First-principles data

Crystal & System & Method & Remark & Result \\
\hline
atomic H adsorbed on Rh(111) precovered with 12.7 H per nm² & 1.57 nm² cell & rev-vdW-DF2 & this method missed its lab check on clean surfaces & formation energy referenced to gas-phase H2 -0.46 eV \\
nitrogen incorporated in place of oxygen in an amorphous oxide of In, Ga and Zn in the atomic ratio 2:2:1 & at an O site originally bonded to Zn at 1.91 Å, In at 2.14 Å, In at 2.18 Å, In at 2.25 Å, Fermi level at the conduction band minimum, against ½N2 and ½O2 & r²SCAN & a learned potential made the glass; not checked against measurements, and a related check on crystals missed; a single hole may be bound too weakly; one site in one model & E_form, charge state 0 4.85 eV \\
Mo(CH3C(CH2)(CH3)N) adsorbed on Mo/Si-terminated tetragonal MoSi2(110) & - & optB88-vdW//rev-vdW-DF2 & the same calculation in rev-vdW-DF2 missed its lab check & formation energy referenced to solid Mo and gas-phase CH4, NH3 and H2 3.60 eV \\
a-In-Ga-O (In:Ga = 2:1) containing an F_i defect & at a site where it rests at charge -1 as a fluoride ion, with F bonded to Ga at 2.19 Å, In at 2.25 Å, In at 2.32 Å, Fermi level at the conduction band minimum, against ½F2 & HISS & a learned potential made the glass; not checked against measurements; one site in one model & E_form, charge state -1 -3.33 eV \\
surface-bound CH3CHCHC on aluminum-terminated RuAl(100) & - & optB88-vdW//rev-vdW-DF2 & the same calculation in rev-vdW-DF2 missed its lab check & energy of formation from CH4(g) and H2(g) 4.14 eV \\
CH2C(NH)NH2 adsorbed on Ni/Si-terminated NiSi(111) & - & RPBE//rev-vdW-DF2 & the same calculation in rev-vdW-DF2 missed its lab check & formation energy (gas-phase references: CH4, NH3, H2) 2.47 eV \\
Ru(cyclo[C(CH2CH2)CHCHCHCHCH]) adsorbed on Ru(10-15) & - & RPBE//rev-vdW-DF2 & the same calculation in rev-vdW-DF2 missed its lab check & formation energy (reference species: Ru(s), CH4(g), H2(g)) 8.10 eV \\
SiClCH3 adsorbed on Si-terminated IrSi(011) (axes b < a < c) & - & RPBE//rev-vdW-DF2 & the same calculation in rev-vdW-DF2 missed its lab check; some starts fell apart, so it may be short-lived & E_form using CH4, SiH4, HCl and H2 gases as references -1.34 eV \\
Ta(HBr)(NH2)Br2 adsorbed on the N-terminated (10-11) surface of ε-TaN & - & RPBE//rev-vdW-DF2 & the same calculation in rev-vdW-DF2 missed its lab check; some starts fell apart, so it may be short-lived & formation energy referenced to solid Ta and gas-phase HBr, NH3 and H2 -3.80 eV \\
O interstitial in amorphous Ga2O3 & at a site where it rests at charge 0 as a peroxide ion, with O bonded to Ga at 1.88 Å, Ga at 2.15 Å, and O bonded to Ga at 1.98 Å, Ga at 2.08 Å, Fermi level at the conduction band minimum, against ½O2 & r²SCAN & a learned potential made the glass; not checked against measurements, and a related check on crystals missed; one site in one model & E_form, charge state 0 0.83 eV; E_form, charge state -2 -2.12 eV \\
N on O's site in amorphous In-Ga-Zn oxide (In:Ga:Zn = 1:4:1) & at an O site originally bonded to Ga at 1.82 Å, Zn at 1.96 Å, In at 2.08 Å, Fermi level at the conduction band minimum, against ½N2 and ½O2 & DD-PBE0 & a learned potential made the glass; not checked against measurements, and a related check on crystals missed; one site in one model & E_form, charge state +1 6.47 eV; E_form, charge state -1 3.58 eV \\
an interstitial O2 molecule in amorphous In-Zn oxide (In:Zn = 1:5) & mean over sites beside voids, Fermi level at the conduction band minimum, against O2 gas & HSE06 (relaxed in HSE06) & a learned potential made the glass; not checked against measurements, and a related check on crystals missed; without dispersion; the sites that gave a value needn't be typical & E_form, charge state 0 1.52 eV \\
interstitial O in a-InGaZnO4 cooled at a rate of 270 K ps⁻¹ & at a site where it rests at charge 0 as a peroxide ion, with O bonded to Zn at 1.94 Å, Zn at 1.98 Å, and O bonded to Zn at 1.93 Å, In at 2.15 Å, Fermi level at the conduction band minimum, against ½O2 & DD-PBE0 & a learned potential made the glass; not checked against measurements, and a related check on crystals missed; a single hole may be bound too weakly; one site in one model & E_form, charge state -1 -0.01 eV \\
Al(CH3)Cl adsorbed on the Mo (111) facet & - & rev-vdW-DF2 & this method missed its lab check; some starts fell apart, so it may be short-lived & formation energy referenced to solid Al and gas-phase CH4, HCl and H2 -3.09 eV \\
IrH(PF3)3 adsorbed on the Ir (111) facet & - & r2SCAN+rVV10//rev-vdW-DF2 & the same calculation in rev-vdW-DF2 missed its lab check & formation energy referenced to solid Ir and gas-phase HF, PH3 and H2 -9.60 eV \\
an O vacancy near the interface of amorphous HfO2 on amorphous InGaZnO4 & 6.3 Å into the amorphous InGaZnO4 from interface 1, at a site bonded to 2 Ga + 1 In, Fermi level at the VBM of amorphous InGaZnO4, against O2 molecules & HISS & one site in one model; includes a wider rearrangement of the stack; not converged with the cell's size; not checked against measurements & E_form(q = 0) 3.87 eV \\